| Compound | Space group | Case | Theory | Remark | Solute-vacancy binding energy (positive if they attract) [eV] |
|---|---|---|---|---|---|
| molybdenum carbide (MoC) | P-6m2 | vacancy-mediated migration of tantalum, Mo-site substitutional–vacancy pair, vacancy also on the Mo site | r²SCAN | not checked against measurements | 0.23 |